Relaxed structures from a DFT study of Si on C's site at the C core of the Frank partial of vacancy type in SiC (P63mc)

They can include metastable forms and reference structures, such as a clean host or a free molecule. Learned potentials proposed many of the starting structures, and made any amorphous part.

The defect in the dipole's cell (C359Si361), relaxed in r2SCAN:
720
Lattice="15.9459 -19.0004 0.0069 16.0182 19.0004 0.1043 0 0 12.3107" pbc="T T T"
Si 19.471 -8.428 0.049
C 14.196 -6.488 0.05
C 21.25 -8.988 0.052
C 19.48 -6.542 0.072
Si 15.981 -5.928 0.069
Si 21.235 -5.862 0.075
C 16.031 -4.058 0.105
C 21.252 -3.997 0.096
C 10.714 -3.715 0.065
Si 17.795 -3.436 0.111
Si 12.551 -3.338 0.103
C 9.066 2.896 0.101
Si 10.782 3.759 0.14
Si 21.25 3.989 0.148
C 10.709 5.617 0.117
Si 7.119 5.764 0.063
C 21.277 5.849 0.106
C 16.017 5.93 0.124
Si 12.473 6.382 0.119
Si 17.776 6.57 0.116
C 7.124 7.668 0.065
C 12.475 8.259 0.097
C 17.771 8.462 0.09
Si 10.667 8.692 0.086
Si 15.995 9.077 0.091
C 10.666 10.57 0.065
C 17.875 -1.563 0.151
C 12.693 -1.513 0.187
Si 10.981 -0.872 0.238
Si 16.135 -0.935 0.162
Si 21.359 -0.913 0.152
C 16.13 0.93 0.195
Si 14.394 1.55 0.209
Si 19.541 1.551 0.224
C 14.306 3.411 0.164
C 19.496 3.421 0.158
Si 16.042 4.057 0.155
C 11.038 0.915 0.295
C 21.277 0.916 0.306
Si 9.211 1.032 0.41
Si 6.36 -0.063 1.157
C 4.455 -0.431 1.331
C 25.255 0.461 1.344
C 8.005 -3.344 1.397
C 2.606 -2.929 1.442
Si 4.427 -2.354 1.415
Si 0.779 0.321 1.421
C 16.766 -16.755 1.468
C 18.61 -14.197 1.519
C 13.229 -14.038 1.499
Si 15.027 -13.488 1.512
Si 20.395 -13.506 1.546
C 15.039 -11.569 1.542
C 9.73 -11.1 1.517
Si 13.284 -10.822 1.535
C 7.945 -8.393 1.5
Si 11.514 -8.15 1.538
C 6.165 -5.686 1.474
Si 7.974 -5.243 1.458
Si 24.227 -1.103 1.54
C 30.884 -0.308 1.535
Si 27.18 0.531 1.477
Si 6.404 2.182 1.479
Si 2.644 2.88 1.47
C 20.397 -11.577 1.575
Si 18.604 -10.99 1.562
C 18.596 -9.091 1.581
C 13.265 -8.931 1.554
C 23.925 -8.741 1.602
Si 16.827 -8.454 1.577
Si 22.117 -8.3 1.596
C 16.843 -6.565 1.604
C 22.117 -6.433 1.611
C 11.521 -6.269 1.556
Si 18.609 -5.933 1.614
Si 13.34 -5.833 1.591
Si 23.865 -5.708 1.601
C 18.646 -4.061 1.643
C 13.4 -3.984 1.638
C 23.843 -3.889 1.598
Si 20.396 -3.403 1.643
Si 9.822 -3.022 1.607
Si 25.496 -2.976 1.592
C 29.105 -2.934 1.566
C 27.36 2.52 1.561
Si 29.18 3.026 1.573
Si 23.877 3.8 1.577
C 8.072 5.297 1.625
C 23.932 5.646 1.588
Si 25.753 6.002 1.6
Si 20.417 6.506 1.643
C 9.809 8.005 1.631
Si 7.984 8.382 1.608
C 15.128 8.424 1.635
C 20.419 8.388 1.621
Si 23.994 8.72 1.607
Si 13.335 8.945 1.632
Si 18.657 9.074 1.625
C 13.321 10.843 1.609
C 18.64 10.971 1.606
Si 11.513 11.302 1.603
Si 22.202 11.407 1.601
Si 16.855 11.627 1.604
C 11.495 13.216 1.59
C 16.833 13.545 1.582
Si 13.215 14.088 1.581
Si 18.628 14.156 1.575
Si 14.966 16.752 1.552
Si 15.183 -3.417 1.65
C 15.28 -1.553 1.699
C 20.491 -1.543 1.685
Si 13.552 -0.916 1.724
Si 18.733 -0.936 1.695
Si 16.962 1.562 1.733
C 11.699 3.325 1.71
Si 8.247 3.443 1.661
C 16.902 3.438 1.698
C 22.093 3.359 1.691
Si 13.427 3.993 1.699
Si 18.646 4.055 1.692
C 13.383 5.845 1.665
C 18.644 5.93 1.659
Si 9.809 6.135 1.651
Si 15.134 6.538 1.66
C 9.959 -1.19 1.807
C 13.572 0.926 1.756
C 18.699 0.928 1.753
Si 11.832 1.507 1.806
Si 22.167 1.514 1.883
C 8.765 -0.101 2.061
C 7.31 -0.646 2.627
Si 24.475 1.276 2.83
Si 7.195 -2.56 2.91
Si 3.556 0.293 2.915
C 14.03 -16.693 3.003
Si 15.859 -16.098 3.014
C 15.907 -14.172 3.046
Si 12.379 -13.298 3.043
Si 8.848 -7.856 3.039
C 8.835 -5.959 3.018
Si 5.31 -4.962 3.006
C 5.344 -3.024 2.965
C 1.707 -0.331 2.95
C 28.053 -0.271 3.039
C 3.514 2.237 3.034
Si 17.706 -13.552 3.064
C 17.714 -11.632 3.094
C 12.382 -11.384 3.069
Si 15.939 -10.967 3.087
Si 21.259 -10.874 3.125
Si 10.636 -10.571 3.059
C 15.934 -9.072 3.108
C 21.25 -8.988 3.13
C 10.601 -8.681 3.07
Si 14.177 -8.365 3.1
Si 19.47 -8.428 3.127
Si 24.8 -8.036 3.142
C 14.196 -6.488 3.128
C 24.8 -6.166 3.139
Si 15.981 -5.928 3.146
Si 10.663 -5.577 3.095
Si 26.521 -5.267 3.135
C 10.712 -3.714 3.145
Si 22.99 -3.315 3.137
C 26.491 -3.337 3.128
Si 28.155 -2.334 3.1
C 23.155 -1.42 3.111
Si 29.952 0.354 3.071
C 24.696 3.093 3.094
Si 26.54 3.325 3.11
C 5.361 4.923 3.104
C 26.599 5.247 3.134
Si 23.075 6.328 3.138
C 7.123 7.669 3.148
C 23.077 8.201 3.145
C 10.666 10.571 3.146
C 21.303 10.841 3.143
C 15.974 10.979 3.148
Si 14.175 11.552 3.144
Si 19.537 11.58 3.141
C 14.145 13.493 3.123
C 19.525 13.497 3.118
Si 15.925 14.184 3.117
C 15.896 16.113 3.095
Si 17.718 16.742 3.082
C 19.48 -6.542 3.15
Si 21.235 -5.862 3.153
C 16.031 -4.058 3.183
C 21.252 -3.997 3.173
Si 17.795 -3.436 3.189
Si 12.551 -3.339 3.182
C 17.875 -1.564 3.229
Si 16.135 -0.935 3.24
Si 21.359 -0.913 3.23
C 9.072 2.899 3.244
Si 5.286 2.981 3.197
C 14.305 3.411 3.245
C 19.496 3.421 3.235
Si 21.25 3.989 3.225
Si 16.041 4.057 3.233
C 10.709 5.618 3.2
Si 7.12 5.767 3.156
C 21.277 5.85 3.184
C 16.017 5.93 3.203
Si 12.473 6.382 3.202
Si 17.776 6.57 3.194
C 12.475 8.259 3.177
C 17.771 8.462 3.169
Si 10.667 8.692 3.169
Si 21.322 8.952 3.155
Si 15.995 9.077 3.17
C 12.697 -1.514 3.266
Si 10.986 -0.875 3.315
C 16.129 0.93 3.272
Si 14.394 1.55 3.287
Si 19.541 1.551 3.302
Si 10.786 3.761 3.257
C 11.054 0.913 3.372
C 21.277 0.916 3.383
Si 9.236 1.032 3.475
Si 6.349 0.216 4.288
C 4.488 -0.362 4.417
C 25.255 0.461 4.422
Si 7.973 -5.24 4.542
C 8.004 -3.342 4.49
C 2.625 -2.905 4.519
Si 4.456 -2.315 4.49
Si 0.777 0.322 4.501
C 16.75 -16.754 4.557
C 18.605 -14.194 4.603
C 13.228 -14.038 4.577
Si 15.025 -13.487 4.59
Si 20.389 -13.484 4.643
C 15.038 -11.568 4.619
C 9.73 -11.1 4.594
Si 18.599 -10.985 4.642
Si 13.283 -10.822 4.613
C 13.265 -8.93 4.632
C 7.945 -8.391 4.578
Si 11.514 -8.149 4.615
C 11.521 -6.268 4.634
C 6.165 -5.684 4.553
C 29.106 -2.934 4.644
Si 24.227 -1.103 4.617
C 30.884 -0.309 4.613
Si 27.18 0.531 4.555
C 6.35 2.304 4.618
C 27.359 2.521 4.639
Si 2.618 2.878 4.566
Si 14.966 16.753 4.631
C 20.392 -11.565 4.661
C 18.594 -9.088 4.659
C 23.925 -8.741 4.68
Si 16.826 -8.452 4.655
Si 22.118 -8.3 4.674
C 16.843 -6.564 4.682
C 22.117 -6.433 4.689
Si 18.609 -5.933 4.692
Si 13.34 -5.832 4.669
Si 23.865 -5.708 4.679
C 18.646 -4.061 4.721
C 13.4 -3.984 4.716
C 23.843 -3.889 4.676
Si 15.184 -3.417 4.728
Si 20.396 -3.403 4.721
Si 9.819 -3.016 4.687
Si 25.496 -2.975 4.67
Si 29.179 3.026 4.652
Si 8.05 3.323 4.722
Si 23.876 3.8 4.654
C 8.032 5.231 4.702
C 23.932 5.646 4.665
C 13.384 5.844 4.746
C 18.645 5.93 4.737
Si 25.752 6.003 4.677
Si 9.785 6.105 4.728
Si 15.134 6.538 4.739
Si 20.417 6.507 4.721
C 9.799 7.988 4.708
Si 7.982 8.382 4.687
C 15.128 8.423 4.714
C 20.419 8.388 4.699
Si 23.994 8.72 4.685
Si 13.334 8.944 4.712
Si 18.657 9.075 4.704
C 13.321 10.843 4.688
C 18.641 10.973 4.684
Si 11.512 11.302 4.682
Si 22.202 11.409 4.679
Si 16.858 11.631 4.682
C 11.496 13.216 4.668
C 16.84 13.554 4.66
Si 13.216 14.088 4.659
Si 18.637 14.169 4.652
C 15.281 -1.554 4.777
C 20.491 -1.543 4.762
Si 13.554 -0.916 4.803
Si 18.733 -0.936 4.773
C 13.575 0.925 4.836
C 18.699 0.928 4.831
Si 16.962 1.562 4.811
C 11.712 3.324 4.802
C 16.902 3.438 4.776
C 22.093 3.359 4.768
Si 13.433 3.992 4.784
Si 18.646 4.055 4.77
C 9.948 -1.181 4.881
Si 11.837 1.507 4.888
Si 22.167 1.514 4.961
C 8.763 -0.066 5.125
C 7.28 -0.562 5.683
Si 24.475 1.275 5.908
C 5.346 -3.007 6.042
Si 7.183 -2.517 5.974
C 1.713 -0.325 6.028
Si 3.561 0.307 5.991
C 14.025 -16.692 6.084
Si 15.852 -16.097 6.096
C 15.903 -14.17 6.126
Si 17.701 -13.55 6.142
Si 12.377 -13.297 6.12
C 12.381 -11.384 6.147
Si 10.636 -10.571 6.137
C 10.6 -8.68 6.147
Si 8.848 -7.855 6.117
C 8.836 -5.958 6.096
Si 5.314 -4.952 6.083
C 28.053 -0.271 6.116
Si 29.952 0.355 6.149
C 3.577 2.241 6.08
Si 5.404 2.917 6.133
C 17.71 -11.63 6.172
Si 15.937 -10.966 6.165
Si 21.261 -10.872 6.204
C 15.933 -9.071 6.186
C 21.252 -8.986 6.209
Si 14.177 -8.365 6.178
Si 19.471 -8.428 6.205
Si 24.8 -8.037 6.22
C 14.197 -6.488 6.205
C 19.48 -6.542 6.228
C 24.8 -6.167 6.217
Si 15.982 -5.928 6.224
Si 21.235 -5.862 6.231
Si 10.663 -5.575 6.172
Si 26.521 -5.266 6.213
C 10.712 -3.71 6.222
Si 22.99 -3.315 6.214
C 26.491 -3.337 6.206
Si 28.154 -2.334 6.177
C 23.155 -1.42 6.189
C 24.695 3.093 6.171
Si 26.538 3.325 6.188
C 5.377 4.885 6.163
C 26.598 5.247 6.212
Si 7.115 5.756 6.228
Si 23.075 6.328 6.216
C 7.124 7.663 6.223
C 23.077 8.201 6.222
C 17.771 8.462 6.247
Si 10.662 8.684 6.245
Si 21.322 8.953 6.233
Si 15.995 9.078 6.248
C 10.664 10.566 6.222
C 21.304 10.843 6.22
C 15.975 10.981 6.225
Si 14.176 11.553 6.221
Si 19.539 11.584 6.218
C 14.147 13.494 6.201
C 19.528 13.504 6.196
Si 15.928 14.187 6.195
C 15.9 16.117 6.172
Si 17.725 16.75 6.159
C 16.032 -4.058 6.261
C 21.252 -3.997 6.251
Si 17.795 -3.436 6.266
Si 12.551 -3.337 6.259
C 17.875 -1.564 6.307
C 12.692 -1.511 6.343
Si 16.135 -0.935 6.318
Si 21.359 -0.913 6.307
C 8.999 2.871 6.285
C 14.309 3.41 6.325
C 19.497 3.421 6.313
Si 10.746 3.748 6.316
Si 21.251 3.989 6.303
Si 16.044 4.057 6.313
C 10.695 5.607 6.275
C 21.278 5.849 6.262
C 16.018 5.93 6.282
Si 12.465 6.377 6.278
Si 17.776 6.571 6.273
C 12.471 8.255 6.254
Si 10.981 -0.871 6.391
C 16.13 0.93 6.351
Si 14.395 1.55 6.366
Si 19.542 1.551 6.379
C 11.046 0.918 6.45
C 21.277 0.916 6.461
Si 9.226 1.028 6.554
Si 6.353 0.23 7.369
C 4.49 -0.358 7.495
C 25.254 0.461 7.5
C 16.77 -16.751 7.623
C 6.167 -5.679 7.629
Si 7.973 -5.23 7.614
C 8.001 -3.323 7.557
C 2.627 -2.902 7.597
Si 4.457 -2.308 7.569
Si 0.781 0.325 7.577
Si 27.179 0.531 7.632
C 6.35 2.289 7.636
Si 2.652 2.881 7.623
C 18.609 -14.194 7.675
C 13.225 -14.037 7.654
Si 15.022 -13.485 7.667
Si 20.399 -13.505 7.704
C 15.036 -11.567 7.697
C 20.396 -11.577 7.73
C 9.73 -11.1 7.672
Si 18.602 -10.989 7.717
Si 13.282 -10.821 7.69
C 18.596 -9.09 7.736
C 13.265 -8.93 7.709
Si 16.827 -8.453 7.732
C 7.944 -8.393 7.654
Si 11.514 -8.149 7.692
C 11.522 -6.267 7.71
Si 13.341 -5.832 7.746
Si 25.496 -2.975 7.748
C 29.107 -2.933 7.721
Si 24.227 -1.103 7.695
C 30.886 -0.307 7.69
C 27.356 2.521 7.717
Si 29.174 3.026 7.729
Si 23.876 3.8 7.732
C 23.932 5.646 7.743
C 11.496 13.215 7.745
C 16.841 13.555 7.737
Si 13.216 14.088 7.736
Si 18.639 14.172 7.73
Si 14.968 16.754 7.708
C 23.925 -8.742 7.757
Si 22.119 -8.298 7.752
C 16.844 -6.565 7.759
C 22.118 -6.431 7.766
Si 18.609 -5.933 7.77
Si 23.866 -5.708 7.757
C 18.646 -4.061 7.799
C 13.4 -3.983 7.793
C 23.843 -3.888 7.754
Si 15.184 -3.417 7.805
Si 20.396 -3.403 7.798
Si 9.819 -3.013 7.763
C 20.492 -1.543 7.84
Si 8.042 3.312 7.795
C 22.093 3.359 7.846
Si 18.648 4.055 7.848
C 8.03 5.223 7.778
C 13.378 5.842 7.821
C 18.646 5.93 7.814
Si 25.752 6.003 7.755
Si 9.78 6.1 7.805
Si 15.131 6.537 7.815
Si 20.418 6.507 7.799
C 9.798 7.984 7.786
Si 7.982 8.38 7.763
C 15.126 8.423 7.791
C 20.419 8.388 7.776
Si 23.993 8.72 7.762
Si 13.332 8.942 7.788
Si 18.658 9.076 7.78
C 13.321 10.842 7.764
C 18.642 10.975 7.761
Si 11.512 11.3 7.758
Si 22.203 11.411 7.756
Si 16.859 11.633 7.759
C 15.279 -1.553 7.854
Si 13.551 -0.915 7.88
Si 18.733 -0.937 7.851
C 13.571 0.927 7.914
C 18.699 0.927 7.908
Si 16.963 1.562 7.889
C 11.689 3.322 7.865
C 16.906 3.438 7.853
Si 13.42 3.99 7.855
C 9.951 -1.181 7.96
Si 11.83 1.506 7.966
Si 22.167 1.514 8.039
C 8.764 -0.07 8.202
C 7.282 -0.565 8.756
Si 7.183 -2.519 9.049
Si 24.474 1.276 8.986
C 5.347 -3.008 9.119
C 1.712 -0.325 9.105
Si 3.56 0.306 9.066
C 3.576 2.24 9.148
C 14.026 -16.692 9.155
Si 15.853 -16.097 9.162
C 15.903 -14.17 9.199
Si 17.701 -13.55 9.214
Si 12.377 -13.297 9.198
C 17.71 -11.63 9.247
C 12.381 -11.384 9.225
Si 15.937 -10.966 9.241
Si 10.636 -10.571 9.214
C 10.601 -8.681 9.224
Si 8.849 -7.857 9.192
C 8.838 -5.962 9.167
Si 10.664 -5.576 9.248
Si 5.314 -4.954 9.16
C 28.053 -0.271 9.193
Si 29.951 0.355 9.225
Si 5.403 2.914 9.155
C 24.695 3.093 9.25
C 5.376 4.884 9.232
C 15.9 16.117 9.249
Si 17.724 16.749 9.237
Si 21.261 -10.87 9.274
C 15.933 -9.071 9.264
C 21.252 -8.985 9.284
Si 14.177 -8.365 9.255
Si 19.471 -8.428 9.282
Si 24.8 -8.037 9.297
C 14.196 -6.487 9.282
C 19.48 -6.541 9.305
C 24.8 -6.167 9.294
Si 15.981 -5.927 9.301
Si 21.235 -5.862 9.308
Si 26.521 -5.266 9.29
C 16.032 -4.058 9.338
C 21.252 -3.997 9.329
C 10.713 -3.712 9.297
Si 17.795 -3.436 9.344
Si 12.552 -3.337 9.336
Si 22.99 -3.315 9.292
C 26.491 -3.337 9.283
Si 28.154 -2.334 9.254
C 23.155 -1.42 9.266
Si 26.538 3.325 9.266
C 26.598 5.247 9.29
Si 7.115 5.755 9.301
C 21.278 5.849 9.34
Si 23.075 6.328 9.294
Si 17.776 6.57 9.349
C 7.124 7.662 9.299
C 23.077 8.201 9.3
C 12.471 8.255 9.331
C 17.771 8.462 9.323
Si 10.662 8.684 9.321
Si 21.322 8.953 9.31
Si 15.995 9.078 9.324
C 10.664 10.566 9.299
C 21.304 10.842 9.296
C 15.975 10.981 9.301
Si 14.176 11.553 9.298
Si 19.539 11.583 9.296
C 14.147 13.494 9.278
C 19.529 13.504 9.273
Si 15.928 14.187 9.272
C 17.875 -1.563 9.384
C 12.693 -1.511 9.421
Si 16.135 -0.935 9.395
Si 21.359 -0.913 9.385
C 16.129 0.93 9.428
Si 14.394 1.55 9.443
C 8.997 2.868 9.359
C 14.309 3.41 9.394
C 19.497 3.421 9.391
Si 10.745 3.747 9.39
Si 21.251 3.989 9.381
Si 16.043 4.056 9.386
C 10.694 5.607 9.352
C 16.018 5.93 9.357
Si 12.464 6.376 9.354
Si 10.981 -0.872 9.471
C 11.042 0.917 9.531
C 21.277 0.916 9.539
Si 19.542 1.551 9.457
Si 9.221 1.023 9.634
Si 6.355 0.212 10.441
C 8.01 -3.354 10.62
Si 4.454 -2.315 10.646
C 4.488 -0.363 10.57
C 25.255 0.461 10.577
C 16.752 -16.754 10.689
C 18.605 -14.193 10.746
C 13.228 -14.038 10.732
Si 15.025 -13.487 10.744
C 9.73 -11.1 10.75
C 7.946 -8.393 10.731
C 6.167 -5.686 10.705
Si 7.977 -5.247 10.686
C 2.624 -2.906 10.674
Si 0.776 0.322 10.652
Si 27.18 0.531 10.71
C 6.349 2.296 10.653
Si 2.621 2.878 10.68
Si 20.388 -13.48 10.763
C 15.038 -11.568 10.775
C 20.391 -11.562 10.797
Si 18.599 -10.984 10.792
Si 13.284 -10.822 10.768
C 18.593 -9.087 10.814
C 13.265 -8.931 10.787
C 23.925 -8.741 10.834
Si 16.826 -8.451 10.81
Si 22.118 -8.3 10.829
Si 11.514 -8.15 10.77
C 16.843 -6.564 10.837
C 22.117 -6.433 10.844
C 11.522 -6.268 10.787
Si 18.609 -5.933 10.847
Si 13.34 -5.832 10.824
Si 23.865 -5.708 10.834
C 23.843 -3.889 10.831
Si 9.822 -3.021 10.84
Si 25.496 -2.975 10.825
C 29.105 -2.934 10.798
Si 24.227 -1.103 10.773
C 30.883 -0.309 10.766
C 27.359 2.52 10.794
Si 29.179 3.026 10.806
Si 23.876 3.8 10.81
C 23.932 5.645 10.821
Si 25.752 6.002 10.833
Si 7.982 8.381 10.839
Si 23.994 8.719 10.84
C 13.321 10.843 10.84
C 18.641 10.972 10.837
Si 11.512 11.302 10.834
Si 22.202 11.407 10.833
Si 16.858 11.631 10.836
C 11.496 13.216 10.822
C 16.839 13.553 10.815
Si 13.216 14.088 10.813
Si 18.637 14.169 10.807
Si 14.966 16.753 10.785
C 18.646 -4.061 10.876
C 13.4 -3.983 10.87
Si 15.184 -3.417 10.883
Si 20.396 -3.403 10.876
C 15.28 -1.553 10.932
C 20.491 -1.543 10.918
Si 18.733 -0.936 10.928
Si 8.048 3.322 10.871
C 11.711 3.324 10.928
C 16.903 3.438 10.93
C 22.093 3.359 10.924
Si 13.432 3.992 10.926
Si 18.646 4.055 10.925
C 8.032 5.23 10.853
C 13.383 5.844 10.896
C 18.645 5.93 10.891
Si 9.785 6.104 10.883
Si 15.134 6.538 10.891
Si 20.417 6.507 10.876
C 9.799 7.988 10.864
C 15.128 8.423 10.867
C 20.419 8.388 10.853
Si 13.334 8.944 10.864
Si 18.657 9.075 10.857
C 9.952 -1.187 11.039
Si 13.552 -0.916 10.958
C 13.571 0.926 10.992
C 18.699 0.928 10.986
Si 11.832 1.507 11.043
Si 16.962 1.562 10.966
Si 22.167 1.514 11.116
C 8.754 -0.092 11.292
C 7.284 -0.659 11.793
Si 7.185 -2.572 12.103
Si 3.552 0.291 12.139
Si 24.475 1.275 12.063
Si 5.284 2.983 12.09
C 14.03 -16.693 12.236
Si 15.86 -16.098 12.243
C 8.837 -5.963 12.247
Si 5.31 -4.967 12.237
C 5.339 -3.028 12.194
C 1.705 -0.331 12.182
C 3.517 2.233 12.199
C 15.907 -14.172 12.278
Si 17.706 -13.552 12.292
Si 12.379 -13.298 12.276
C 17.714 -11.632 12.325
C 12.382 -11.385 12.302
Si 15.939 -10.967 12.319
Si 10.637 -10.571 12.292
C 15.934 -9.072 12.341
C 10.601 -8.681 12.302
Si 14.177 -8.365 12.333
Si 8.849 -7.858 12.271
Si 10.664 -5.578 12.326
Si 28.154 -2.334 12.332
C 23.155 -1.42 12.344
C 28.053 -0.271 12.271
Si 29.952 0.354 12.304
C 24.696 3.093 12.327
Si 26.54 3.325 12.343
C 5.357 4.928 12.286
Si 15.925 14.184 12.35
C 15.895 16.113 12.327
Si 17.718 16.742 12.314
Si 21.259 -10.874 12.353
Si 24.8 -8.037 12.374
C 24.8 -6.166 12.372
Si 26.521 -5.267 12.368
Si 22.99 -3.315 12.37
C 26.491 -3.337 12.361
C 26.599 5.247 12.368
Si 23.075 6.328 12.371
C 23.077 8.201 12.377
Si 21.322 8.952 12.388
C 21.303 10.84 12.375
C 15.974 10.979 12.379
Si 14.175 11.552 12.375
Si 19.537 11.579 12.373
C 14.145 13.493 12.355
C 19.524 13.496 12.351
